Calculated properties

With r2SCAN, we obtain for an O atom (bonded to 2 In and 2 Ga at 1.85 to 2.38 Å) in a-InGaZnO (In:Ga:Zn = 2:3:1) (defect-free, quenched sample 7) (remark: such values missed their lab check; a learned potential made the glass) a quadrupole coupling C_Q of ¹⁷O of -4.02 MHz and a field-gradient asymmetry η of 0.36.